r²SCAN predicts that Hf₂ZrPb₃O₉ in Cmmm, no. 65 (remark: doubtful) has a harmonic mean of the directional hole effective masses of 0.541 mₑ.

GLLB-SC predicts that ordered In₀.₅Al₀.₅Sb in P3m1, no. 156 (+2% uniaxial strain along [11-20]) has a harmonic mean of the directional hole effective masses of 0.122 mₑ.

GGA-PBE predicts that Ga₂HgS₄ in Aem2, no. 39 (remark: doubtful) has a harmonic mean of the directional hole effective masses of 0.937 mₑ.

GGA-PBEsol predicts that NbScO₄ in P-4m2, no. 115 (on the lattice of YNbO4) (remark: doubtful) has a harmonic mean of the directional hole effective masses of 1.673 mₑ.

GGA-PBE gives ordered Hf₀.₆Zr₀.₄S₂ in C2/m, no. 12 (-1% uniaxial strain along [010]) a harmonic mean of the directional hole effective masses of 0.664 mₑ.

GGA-PBEsol predicts that TaAlPb₂O₆ in P4/mmm, no. 123 has a harmonic mean of the directional hole effective masses of 0.477 mₑ.

GGA-PBEsol gives ZnMg₅O₆ in Cm, no. 8 a harmonic mean of the directional hole effective masses of 2.512 mₑ.

GGA-PBEsol predicts that Al₆GaN₇ in R3m, no. 160 (+1.5% biaxial strain in the (0001) plane) has a harmonic mean of the directional hole effective masses of 0.749 mₑ, a total energy per atom referenced to zero strain of 6.874 meV/atom and an average in-plane normal stress (+ tensile, − compressive) of 6.889 GPa.

GGA-PBEsol predicts that BaSrZrTiO6 in Pmmm has a harmonic mean of the directional hole effective masses of 1.308 mₑ.

GLLB-SC gives Zn₃SSeTe in P3m1, no. 156 (+1.5% biaxial strain in the (0001) plane) a harmonic mean of the directional hole effective masses of 0.263 mₑ.

GGA-PBEsol predicts that Mg2Be2TeSe3 in R3m has a harmonic mean of the directional hole effective masses of 0.415 mₑ, a Hill shear modulus of 22.46 GPa, a Young's modulus E in the Hill approximation of 59.07 GPa, an elastic modulus C11 of 83.18 GPa and an elastic modulus C12 of 33.66 GPa.

GGA-PBEsol predicts that ordered Ge₀.₂₅Si₀.₇₅O₂ in P2/m, no. 10 (-2.4% uniaxial strain along [100], other dimensions held) has a harmonic mean of the directional hole effective masses of 1.232 mₑ, a total energy per atom referenced to zero strain of 6.456 meV/atom and a σ (uniaxial, tension positive) of -9.904 GPa.

PBE+D3 predicts that AgAlCl4 in P-42c has a harmonic mean of the directional hole effective masses of 1.652 mₑ.

GGA-PBE gives ZrSi2N4 in Pm (-3.6% uniaxial strain along [010], other dimensions held) (remark: doubtful) a harmonic mean of the directional hole effective masses of 1.335 mₑ.

DFT-LDA gives ordered In₀.₇₅Ga₀.₂₅P in R3m, no. 160 (+3% uniaxial strain along [0001], other dimensions held) (remark: doubtful: the gap is so narrow that the bands may be inverted) a harmonic mean of the directional hole effective masses of 0.089 mₑ.

r²SCAN gives AlGa₅P₄As₂ in P3m1, no. 156 a harmonic mean of the directional hole effective masses of 0.215 mₑ.